bond scission of adsorbed CH2CCHC that gives CHCCHC* and H* on rhodium (100); rev-vdW-DF2 (remark: this method missed its lab check); ETS − EIS, with the adsorbed reactant as initial state 0.24 eV
Hf(NH3)Cl* dissociation to Hf(NH2)Cl* + H* on the HfN(100) surface exposing both Hf and N; RPBE//rev-vdW-DF2 (remark: the barrier may be too low, as DFT didn't follow the whole path); ETS − EIS, with the adsorbed reactant as initial state 0.39 eV
decomposition of SiH3CH3* to CH3* + SiH3* on C54-structured TiSi2(111) with Si termination and a precoverage of 3.7 N(CH3)2/nm², 1.36 nm² cell; r2SCAN+rVV10//rev-vdW-DF2 (remark: the same calculation in rev-vdW-DF2 missed its lab check on clean surfaces' barriers; the layer rearranges into a higher form than its reference, and a lower one may exist); ETS − EIS, with the adsorbed reactant as initial state 1.92 eV; reverse barrier height, Eb,rev, from products at infinite separation on the surface 1.54 eV; apparent activation barrier, referenced to the gas-phase reactant 1.63 eV
conversion of adsorbed Ir(acac)(CO)2 into Ir(CH3C(O)CC(CH3)O)(CO)2* and H* on Ir(211) pre-covered with 7.7 O atoms nm⁻², 1.82 nm² cell, acac: acetylacetonate; r2SCAN+rVV10//rev-vdW-DF2 (remark: the same calculation in rev-vdW-DF2 missed its lab check on clean surfaces' barriers; an adsorbed state may be short-lived; it may split as it lands); ETS − EIS, with the adsorbed reactant as initial state 1.34 eV
reaction Al(N(CH3)2)Cl2* → Al(N(CH3)2)Cl* + Cl* on Al/Cu-terminated η2-CuAl(001) (axes b < c < a); RPBE//rev-vdW-DF2; ETS − EIS, with the adsorbed reactant as initial state 0.47 eV; apparent activation barrier, referenced to the gas-phase reactant -1.02 eV
CH3NC* dissociation to CH2NC* + H* on the RuAl(110) surface exposing both Al and Ru; optB88-vdW//rev-vdW-DF2 (remark: the same calculation in rev-vdW-DF2 missed its lab check); ETS − EIS, with the adsorbed reactant as initial state 0.99 eV
the reaction Al(C2H5)3* → Al(C2H5)2* + C2H5* on Al/Sc-terminated Al3Sc(111) precovered with 2.5 acac per nm², 2.03 nm² cell, acac: acetylacetonate; r2SCAN+rVV10//rev-vdW-DF2 (remark: the same calculation in rev-vdW-DF2 missed its lab check on clean surfaces' barriers; the layer rearranges into a higher form than its reference, and a lower one may exist); ETS − EIS, with the adsorbed reactant as initial state 0.67 eV
Al(CH3)2Cl* → Al(CH3)Cl* + CH3* on CH2CHCH2-precovered (3.2 nm⁻²) Al/Ni-terminated NiAl(110), 0.94 nm² cell; RPBE//rev-vdW-DF2 (remark: the barrier may be too high, as the path starts above the reactants' lowest state; the saddle has no imaginary mode on a rigid slab; the reactant is unbound in this method, so this means little); ETS − EIS, with the adsorbed reactant as initial state 0.69 eV
the reaction Ru(cyclo[CCHCHCHCHCH])(chd)* → Ru(chd)* + cyclo[CCHCHCHCHCH]* on Ru(0001) precovered with 7.5 CO per nm², 1.59 nm² cell, chd: 1,3-cyclohexadiene; rev-vdW-DF2 (remark: this method missed its lab check on clean surfaces' barriers; an adsorbate's ring lies on the surface, and has nearly left its metal); ETS − EIS, with the adsorbed reactant as initial state 0.56 eV
transfer of the CH3NC(CH3)NCH2 ligand from adsorbed Cu(CH3NC(CH3)NCH2) to the Cu(111) surface, giving Cu* and CH3NC(CH3)NCH2*; optB88-vdW//rev-vdW-DF2 (remark: the same calculation in rev-vdW-DF2 missed its lab check); ETS − EIS, with the adsorbed reactant as initial state 0.26 eV
MoCl4* → MoCl3* + Cl* on H-precovered, Si-terminated tetragonal MoSi2(112) (7.3 H/nm²), 1.24 nm² cell; rev-vdW-DF2 (remark: this method missed its lab check on clean surfaces' barriers; the layer rearranges into a higher form than its reference, and a lower one may exist); ETS − EIS, with the adsorbed reactant as initial state 0.21 eV; apparent activation barrier, referenced to the gas-phase reactant -1.91 eV; ΔEa,app (covered − clean), with gas-phase reference states 0.74 eV
splitting of surface-bound H2O into adsorbed OH and one hydrogen adatom on the silicon-terminated (110) face of Mo3Si precovered with 17.7 oxygen atoms per square nanometer, 1.35 nm² cell; optB88-vdW//rev-vdW-DF2 (remark: the same calculation in rev-vdW-DF2 missed its lab check on clean surfaces' barriers; the surface itself rearranges; the layer rearranges into a lower form than its reference; the layer has a lower arrangement that the search missed; the barrier may be far too high, as the path may not begin at the reactant's lowest pose; counts from the reactant's rearranged layer; the top may be too high, as its layer is in a higher form than the reactant's; may include a further rebuilding of the surface; only an estimate, as no saddle converged); ETS − EIS, with the adsorbed reactant as initial state 2.79 eV
SiHF3* → SiHF2* + F* on the Si-terminated Mo5Si3(110) surface; r2SCAN+rVV10//rev-vdW-DF2 (remark: the same calculation in rev-vdW-DF2 missed its lab check); ETS − EIS, with the adsorbed reactant as initial state 0.92 eV; apparent activation barrier, referenced to the gas-phase reactant 0.65 eV
SiHCl3* → SiCl3* + H* (MnP-type RhSi(011), b < a < c, Si-terminated, precovered with 12.6 Si nm⁻²), 1.58 nm² cell; r2SCAN+rVV10//rev-vdW-DF2 (remark: the same calculation in rev-vdW-DF2 missed its lab check on clean surfaces' barriers; the search may have missed a lower arrangement of the layer); ETS − EIS, with the adsorbed reactant as initial state 0.35 eV; apparent activation barrier, referenced to the gas-phase reactant -0.10 eV
reaction TiBr* → Ti* + Br* on Al-terminated Al3Ti(110) precovered with 5.7 Al(CH3) per nm², 1.4 nm² cell; r2SCAN+rVV10//rev-vdW-DF2 (remark: the same calculation in rev-vdW-DF2 missed its lab check on clean surfaces' barriers; the layer rearranges into a lower form than its reference; the layer has a lower arrangement that the search missed; the barrier may be too high, as the path starts above the reactants' lowest state; the saddle has no imaginary mode on a rigid slab; counts from the reactant's rearranged layer; the top may be too high, as its layer is in a higher form than the reactant's; the search may have missed a lower arrangement of the layer); ETS − EIS, with the adsorbed reactant as initial state 1.55 eV
surface step CNH* → NH* + C* over Al/Cu-terminated θ-CuAl2(101); rev-vdW-DF2 (remark: this method missed its lab check); ETS − EIS, with the adsorbed reactant as initial state 0.95 eV